Calculations on the (110) B2 DyAl surface (film thickness 10.1 Å) with DFT (PBEsol) (remark: doubtful) yield a mean density of states in a window of roughly ±0.2 eV centred on E$_F$ of 3.966 states/eV per atom. With DFT (r2SCAN), we obtain for a copper-on-platinum substitution (CuPt) (site 2 of 2) in D024 TiPt$_3$ (P6$_3$/mmc, No. 194) (substituted fraction x = 1/24) a substitution energy E$_{sub}$ of 0.66 eV. With r2SCAN50, we obtain for V$_2$Se$_3$ (Cm, No. 8) a calculated widest band gap in the vicinity of the Fermi level of 3.791 eV and a calculated HOMO-LUMO energy gap ΔE$_{HL}$ of 3.791 eV. With DFT (PBEsol), we obtain for an yttrium-on-scandium substitution (YSc) in ScPdNi$_4$ (F-43m, No. 216) (substituted fraction x = 1/4) a substitution energy E$_{sub}$ of 0.35 eV. Calculations on the (100) CoTi$_2$S$_4$ surface (C2/m, No. 12) (film thickness 16.4 Å) with DFT (r2SCAN) yield a mean density of states in a window of roughly ±0.2 eV centred on E$_F$ of 0.424 states/eV per atom, a spin polarisation in the vicinity of the Fermi level of 14.01 % and a max. atomic spin moment m$_s$ of 1.790 Bohr magnetons. Calculations on Pd substituting for Cu in Nb2CuAl3 (P63/mmc) (25% Pd) with DFT (r2SCAN) yield a lattice parameter a of 5.148 Å, a lattice parameter c of 7.959 Å, an average nearest-neighbor distance at the 6-coordinate dopant site of 2.519 Å and a relative change in volume per atom of 0.902 %. Calculations on the (11-20) surface of Mo2Ru4CuAl (R-3m) (6.4 Å film) with r2SCAN+D3(BJ)+SOC (remark: doubtful: it includes the strain energy of another functional's geometry) yield a surface formation energy of 3.16 J/m^2. With hybrid DFT (HSE06), we obtain for a platinum-on-nickel substitution (PtNi) (12-fold site) in ZrNi$_5$Si (P4/mmm, No. 123) (substituted fraction x = 1/20) a substitution energy E$_{sub}$ of -1.10 eV. With HISS, we obtain for a neutral zinc-on-gallium antisite defect (ZnGa) in MgAg$_3$ZnGa (P2$_1$/m, No. 11) (36-atom simulation cell) a mean density of states in a window of roughly ±0.4 eV centred on E$_F$ of 0.224 states/eV per atom. With hybrid DFT (HSE06), we obtain for Ta$_2$VO$_6$ (Cm, No. 8) a calculated E$_g$ of 0.84 eV. With hybrid DFT (HSE06), we obtain for a neutral missing scandium atom (VSc) (14-fold site) in YSc$_4$Ir$_5$ (P4/mmm, No. 123) (40-atom simulation cell) a calculated HOMO-LUMO energy gap ΔE$_{HL}$ of 0.000 eV. Calculations on a neutral Ga vacancy (next to 1 As and 3 P) in Ga3P2As (Pmn21) (24-atom cell) with DFT (PBEsol) yield a calculated widest band gap in the vicinity of the Fermi level of 0.790 eV and a calculated HOMO-LUMO energy gap ΔE$_{HL}$ of 0.000 eV. With DFT (PBEsol), we obtain for Se substituting for O (site 1 of 5) in β-MgMoO4 (C2/m) (1 in 32) (remark: doubtful: the cell isn't fully relaxed) a substitution energy E$_{sub}$ of 5.11 eV. Calculations on RuPtRh$_4$Co$_2$Al$_8$ (P2/m, No. 10) with DFT (r2SCAN) yield a heat of formation of -0.95 eV/atom. Calculations on Hf$_2$ZrNi$_4$Ge$_2$Si$_2$ (Imm2, No. 44) with DFT (PBEsol) yield a heat of formation of -0.87 eV/atom. Calculations on Ag$_2$Al$_2$SSe$_3$ (C2, No. 5) with DFT (PBEsol) yield a CBM effective mass of 0.15 m_0.